First-principles data

| Formula | Symmetry | System | Method | Remark | Result |
|---|---|---|---|---|---|
| cubic BAs | F4̄3m, cubic | pair made of a C-on-As substitution and a B-site vacancy (CAs–VB), charge 0, C3v symmetry, local vibrational mode: the highest of 5, 2-fold degenerate | PBEsol at r2SCAN's lattice | another spin is lower in r2SCAN | harmonic mode frequency ω (64-site supercell, Brillouin zone sampled at one point) 914 1/cm |
| α-cristobalite SiO₂(101) surface with 4.9 single silanol groups per nm² | - | band of the torsion of OH bonded to Si (one mode per cell) at the reacting site after the step O-HfBr3* + H → O-HfBr2* + HBr (earlier: HfBr4 binds at O-H and loses Br as HBr), 1.6 nm² cell | r2SCAN+rVV10 | such values missed their lab check in r2SCAN+rVV10; the product may have lower forms | vibrational frequency in the harmonic approximation 521 1/cm; vibrational wavenumber in the harmonic approximation with hydrogen exchanged for deuterium 375 1/cm |
| clean Ir(111) | - | band of the C-C stretch of CH bonded to two C and Ir (mixed with the skeletal bend at Ir bonded to two C and 9 Ir; the 3rd highest in wavenumber of 3 such; one mode per cell) at the reacting site after the step RuCp2 → Ru(C5H5)* + C5H5*, 1.0 nm² cell | rev-vdW-DF2 | such values missed their lab check in r2SCAN+rVV10; the product may have lower forms | vibrational frequency in the harmonic approximation 960 1/cm |
| zinc-blende GaAs | F-43m | P on Ga's site, charge +2, Td symmetry, local vibrational mode: the only one, 3-fold degenerate | RPBE at r2SCAN's lattice | - | harmonic mode frequency ω (64-site supercell, Brillouin zone sampled at one point) 342 1/cm |
| clean Ru(0001) | - | band of the Ru-C stretch of C bonded to O and Ru (one mode per cell) at the reacting site after the step CoCp(CO)2 → Co(C5H5)(CO)* + CO*, 1.0 nm² cell | rev-vdW-DF2 | such values missed their lab check in r2SCAN+rVV10; the product may have lower forms | vibrational frequency in the harmonic approximation 484 1/cm |
| 4H-SiC | P63mc | B on C's site next to B on Si's site, 4H polytype, charge 0, Cs symmetry, local vibrational mode: the highest of 2, mostly of atoms other than the defect's B and B, in a phonon gap | HSE06 at r2SCAN's lattice | its lab check passed, but had no case like this | vibrational frequency in the harmonic approximation 696 1/cm |
| cubic Sc2O3 | Ia-3 | vacancy of O next to interstitial H, charge +1, C1 symmetry, local vibrational mode: the highest of 3 | PBEsol at r2SCAN's lattice | the H fills the vacancy | vibrational frequency in the harmonic approximation 1097 1/cm |
| GaN | - | pair made of an As-on-N substitution and a B-on-Ga substitution (AsN–BGa), charge +2, C1 symmetry, local vibrational mode: the 4th highest of 8, mostly of atoms other than the defect's B, in a phonon gap | r2SCAN meta-GGA | its lab check passed, but had no case like this | vibrational frequency in the harmonic approximation 509 1/cm; mode wavenumber in the harmonic approximation (defect B as B-10 rather than B-11) 510 1/cm |
| NH₂/NH-terminated β-Si₃N₄(0001) (6.0 NH₂ nm⁻², 6.0 NH nm⁻²) | - | band of the N-H stretch of hydrogen-bonded NH bonded to two Si (one mode per cell) at the reacting site after the step N-H* + HfBr4 → N-HfBr3* + HBr, 1.5 nm² cell | rev-vdW-DF2 | such values missed their lab check in r2SCAN+rVV10; the product may have lower forms | vibrational frequency in the harmonic approximation 2968 1/cm |
| bare Al(111) | - | band of the C-H stretch of CH3 bonded to N (mixed with the antisymmetric C-H stretch of CH3 bonded to N; the higher in wavenumber of 2 such; 2 modes per cell) at the reacting site after the step SiMe3(NMe2) → SiMe3* + NMe2*, 1.1 nm² cell | rev-vdW-DF2 | such values missed their lab check in r2SCAN+rVV10; the product may have lower forms | ω_harm (intensity-weighted mean) 2873 1/cm |
| diamond-cubic Ge | Fd-3m | P on Ge's site next to P on Ge's site, at the measured lattice, charge 0, D3d symmetry, local vibrational mode: the highest of 2, shared by the defect's P and P, 2-fold degenerate | r2SCAN meta-GGA | a nearby empty level may soften the modes too much; the cell may be too small; may depend on the cell's size and k-points | vibrational frequency in the harmonic approximation 356 1/cm |
| bixbyite Y₂O₃ | - | pair made of a Ge-on-Y substitution and a Si-on-Y substitution (GeY–SiY), charge +2, C1 symmetry, local vibrational mode: the highest of 4 found about its light atoms, mainly a stretch of O-Si | PBEsol at r2SCAN's lattice | its lab check passed, but had no case like this | vibrational frequency in the harmonic approximation 795 1/cm |
| adsorbate-free InP(110) | - | band of the In-Cl stretch of Cl bonded to In (one mode per cell) at the reacting site after the step MoO2Cl2 → MoO2Cl* + Cl*, 1.5 nm² cell | rev-vdW-DF2 | the product may have lower forms | vibrational frequency in the harmonic approximation 309 1/cm |
| a-InGaZnO₄ (6.9 OH/nm²) | - | band of the O-H stretch of OH bonded to two Zn (one mode per cell) at the reacting site before the step O-H* + AlMe3 → O-AlMe2* + CH4, 1.2 nm² cell | rev-vdW-DF2 | such values missed their lab check in r2SCAN+rVV10; one small patch, and a learned potential made the glass | vibrational frequency in the harmonic approximation 3507 1/cm |
| HfZrO₄ | Pc, monoclinic | pair made of a C-on-O substitution and a Sr-on-Hf substitution (CO–SrHf), polar orthorhombic phase, Hf and Zr in alternate (001) planes, charge -1, at a 3-fold site of O, C1 symmetry, local vibrational mode: the 2nd highest of 2, an asymmetric Hf-C-Zr stretch | r2SCAN meta-GGA | its lab check passed, but had no case like this; may lie within the host's longitudinal optical band | vibrational frequency in the harmonic approximation 796 1/cm |
| AlN | - | pair made of a B-on-Al substitution and a N self-interstitial (B_Al–Nᵢ), charge +2, Cs symmetry, local vibrational mode: the 3rd highest of 5 | r2SCAN meta-GGA | - | vibrational frequency in the harmonic approximation 973 1/cm; mode wavenumber in the harmonic approximation (defect B as B-10 rather than B-11) 985 1/cm; harmonic wavenumber after ¹⁴N → ¹⁵N isotopic substitution at the defect N atom 968 1/cm |
| diamond cubic Si | Fd-3m | B on Si's site next to interstitial Mn, charge 0, Cs but nearly C3v symmetry, local vibrational mode: the highest of 3 | HSE06 at r2SCAN's lattice | - | harmonic mode frequency ω (64-site supercell, Brillouin zone sampled at one point) 670 1/cm |
| ZnO | - | pair made of a Na-on-Zn substitution and a S-on-O substitution (NaZn–SO), charge +1, C1 symmetry, local vibrational mode: the 3rd highest of 3 found about its light atoms, an asymmetric Zn-S-Na stretch, in a phonon gap | PBEsol at r2SCAN's lattice | its lab check passed, but had no case like this | vibrational frequency in the harmonic approximation 296 1/cm |
| 2H-WSe₂ | P6₃/mmc, hexagonal | pair made of a P-on-Se substitution and a W-site vacancy (PSe–VW), 2H polytype, at the measured lattice, charge -2, C1 but nearly Cs symmetry, local vibrational mode: the 2nd highest of 2 | RPBE | the ground state's spin is unsure; may depend on the cell's size and k-points; may lie within the host's longitudinal optical band | vibrational frequency in the harmonic approximation 313 1/cm |
| 2×1-reconstructed (001) face of Si₀.₂₅Ge₀.₇₅ otherwise covered with hydrogen | - | band of the wag of H bonded to B and Si (mixed with the motion of the slab's own bonds; twist of BH2 bonded to two Si; one mode per cell) at the reacting site after the step B2H6(g) → BH3* + BH3(g) (at the two atoms of one dimer (bare Si and bare Si)), 2.5 nm² cell | r2SCAN+rVV10 | the product may have lower forms | vibrational frequency in the harmonic approximation 460 1/cm; vibrational wavenumber in the harmonic approximation with hydrogen exchanged for deuterium 397 1/cm |
| hydroxylated m-HfO₂(1̄11) surface (OH coverage: 2.3 nm⁻² terminal, 2.3 nm⁻² bridging) | - | band of the O-H stretch of hydrogen-bonded OH bonded to two Hf (2 modes per cell) at the reacting site before the step O-H* + MoOCl4 → O-MoOCl3* + HCl, 1.3 nm² cell | rev-vdW-DF2 | such values missed their lab check in r2SCAN+rVV10; other bonds also changed, which the equation doesn't show | ω_harm (intensity-weighted mean) 2947 1/cm |
| Si₀.₅Ge₀.₅(100) with every dimer's Si capped by OH and its Ge by H, the OH groups on alternate sides of the row | - | band of the bend of OH bonded to Si (mixed with the Si-O stretch of OH bonded to Si; motion of the slab's own bonds; one mode per cell), 1.2 nm² cell | rev-vdW-DF2 | one random arrangement of the alloy | vibrational frequency in the harmonic approximation 859 1/cm |
| hexagonal La2O3 | P-3m1 | Si on La's site next to interstitial H, charge -2, C1 symmetry, local vibrational mode: the highest of 5 | PBEsol at r2SCAN's lattice | the structure may be metastable in r2SCAN | vibrational frequency in the harmonic approximation 1027 1/cm |
| hydroxylated α-Al₂O₃(0001) slab bearing 15.3 bridging OH per square nanometer of surface | - | band of the antisymmetric deformation of CH3 bonded to Si (mixed with the antisymmetric deformation of CH3 bonded to N; 4 modes per cell) at the reacting site before the step O-H* + O-SiMe2(NMe2)* → (O)2SiMe2* + HNMe2 (earlier: SiMe2(NMe2)2 binds at O-H and loses NMe2 as HNMe2), 1.4 nm² cell | rev-vdW-DF2 | such values missed their lab check in r2SCAN+rVV10 | ω_harm (intensity-weighted mean) 1428 1/cm |
| bixbyite In₂O₃ | - | pair made of an Al-on-In substitution and a Si-on-In substitution (AlIn–SiIn), charge +1, C1 symmetry, local vibrational mode: the 8th highest of 8 found about its light atoms, mostly of atoms other than the defect's Si and Al, in a phonon gap | r2SCAN meta-GGA | its lab check passed, but had no case like this; the structure may be metastable in r2SCAN; the defect has a further local mode, which wasn't calculated; may lie within the host's longitudinal optical band | vibrational frequency in the harmonic approximation 275 1/cm |
| tungstenite (WS₂) | P6₃/mmc, hexagonal | N-on-S substitution (NS), 2H polytype, at the measured lattice, charge -1, C3v symmetry, local vibrational mode: the 3rd highest of 3, mostly of atoms other than the defect's N, in a phonon gap | r2SCAN meta-GGA | its lab check passed, but had no case like this | vibrational frequency in the harmonic approximation 203 1/cm |